At the r²SCAN+U level, mozartite CaMnSiO5H shows an elastic stiffness C11 of 208 GPa, an elastic stiffness C12 of 46.2 GPa, an elastic stiffness C13 of 84.1 GPa, an elastic stiffness C22 of 178 GPa, an elastic stiffness C23 of 89.2 GPa and an elastic stiffness C33 of 226 GPa.
According to r2SCAN, ZnAuZr in P-6m2, No. 187 has an elastic stiffness C11 of 254 GPa, an elastic stiffness C12 of 100 GPa, an elastic stiffness C13 of 86.6 GPa, an elastic stiffness C33 of 163 GPa and an elastic stiffness C44 of 35.8 GPa.
According to r2SCAN, BaLiB3S6 in Cc, No. 9 has an elastic stiffness C44 of 6.7 GPa, an elastic stiffness C55 of 6.0 GPa, an elastic stiffness C66 of 17.6 GPa, an elastic stiffness C15 of 6.6 GPa, an elastic stiffness C25 of 0.5 GPa and an elastic stiffness C35 of 0.0 GPa.
At the r2SCAN level, La2PdGe in P21/m shows an elastic stiffness C46 of 0.8 GPa.
At the r2SCAN level, RuLa2CaO6 in P21/c, No. 14 shows an elastic stiffness C11 of 229 GPa, an elastic stiffness C12 of 143 GPa, an elastic stiffness C13 of 101 GPa, an elastic stiffness C22 of 189 GPa, an elastic stiffness C23 of 114 GPa and an elastic stiffness C33 of 208 GPa.
According to r2SCAN, Ga2SrP2 in R-3m, No. 166 has an elastic stiffness C11 of 140 GPa, an elastic stiffness C12 of 28.2 GPa, an elastic stiffness C13 of 33.8 GPa, an elastic stiffness C33 of 128 GPa, an elastic stiffness C44 of 51.1 GPa and an elastic stiffness C14 of 20.2 GPa.
At the r2SCAN level, InPd3Sr2Ge4 in P-4m2, No. 115 shows an elastic stiffness C11 of 125 GPa, an elastic stiffness C12 of 50.6 GPa, an elastic stiffness C13 of 69.2 GPa, an elastic stiffness C33 of 131 GPa, an elastic stiffness C44 of 36.9 GPa and an elastic stiffness C66 of 22.2 GPa.
At the r2SCAN level, Co6Al19 in C2/m shows an elastic stiffness C46 of -7.3 GPa.